HSE06 gives YNiB₂ in Amm2 (at 4 GPa) a lowest zone-centre optic mode frequency (negative when imaginary) of 148.9 1/cm.
HSE06 gives Sr₃SSe₂ in P3̄m1 a lowest zone-centre optic mode frequency (negative when imaginary) of 78.01 1/cm.
PBEsol predicts that Ba2BiSbO6 in R-3 (+2% biaxial strain in the (0001) plane, other dimensions held) has a lowest zone-centre optic mode frequency (negative when imaginary) of 50.68 1/cm, a mean electronic dielectric constant ε∞ of 5.615, a zero-frequency electronic refractive index (directional average) of 2.369 and a linear birefringence (e-ray index minus o-ray index) of -0.076.
r²SCAN+D3(BJ) predicts that RuSe₂ in C2/m (+3.6% shear strain between [001] and [010]) has a lowest zone-centre optic mode frequency (negative when imaginary) of 104.5 1/cm.
r²SCAN+D3(BJ) predicts that W₃MoS₄O₄ in Pm (-2% uniaxial strain along [100]) has a lowest zone-centre optic mode frequency (negative when imaginary) of 17.48 1/cm.
PBEsol predicts that Zr₆WPt in I4/mmm has a lowest zone-centre optic mode frequency (negative when imaginary) of 98.47 1/cm.
PBEsol predicts that Hf₄BN in Cmmm has a lowest zone-centre optic mode frequency (negative when imaginary) of 35.24 1/cm, a λep of 0.438 and an electron MFP at room temperature of 3.991 nm.
HSE06 gives Ta₂Si in I4/mcm (-1.5% biaxial strain in the (001) plane) a lowest zone-centre optic mode frequency (negative when imaginary) of 78.14 1/cm.
PBEsol gives ZnTe in P6₄22 (+1.2% biaxial strain in the (11-20) plane) a lowest zone-centre optic mode frequency (negative when imaginary) of 49.43 1/cm.
r2SCAN gives AlTaO₄ in P2/c (on the lattice of AlVO4) a lowest zone-centre optic mode frequency (negative when imaginary) of 127.8 1/cm, a mean electronic dielectric constant ε∞ of 4.239 and a zero-frequency electronic refractive index (directional average) of 2.059.
PBEsol gives ZnAlPSe in R3m a lowest zone-centre optic mode frequency (negative when imaginary) of 76.95 1/cm, a mean electronic dielectric constant ε∞ of 7.781, an average lattice thermal conductivity at room temperature of 21.73 W/mK, a κL (⊥ c, 300 K) of 23.16 W/mK, a c-axis lattice thermal conductivity at room temperature of 18.86 W/mK and an orientation-averaged phonon thermal conductivity at room temperature for isotopically pure material of 22.95 W/mK.
PBEsol gives Co₃Si in Fm3̄m a lowest zone-centre optic mode frequency (negative when imaginary) of 237.4 1/cm.